- Ta2CN (space group P4/nmm, No. 129): PBE theoretical band gap 0.00 eV